Compound  Case  Functional  Remark  Result
Si3Ge (P-4m2) doped with titanium to 7.5×10²⁰ cm⁻³ (2.08% of the silicon sites)  ordered alloy, periodic array of neutral dopants, site beside 2 Si and 2 Ge, at the undoped r2SCAN lattice, no spin-orbit coupling  LAK on r²SCAN geometries  not checked against measurements  height of the conduction valley at 0.33 of the Γ-to-Z distance above the conduction band minimum in the pristine host 0.156 eV
Si3Ge (P-4m2) doped with beryllium to 7.5×10²⁰ cm⁻³ (2.08% of the silicon sites)  ordered alloy host, neutral periodic dopants, site surrounded by 2 Si and 2 Ge, undoped r2SCAN lattice kept, Wyckoff site symmetry mm2, no SOC  LAK on r²SCAN geometries  not checked against measurements; another form is close in energy, and other methods may prefer it  height of the conduction valley at 0.33 of the Γ-to-Z distance above the conduction band minimum in the pristine host 0.156 eV; doping-induced change in the energy of the conduction valley at 0.33 of the way along Γ→Z relative to the CBM 0.004 eV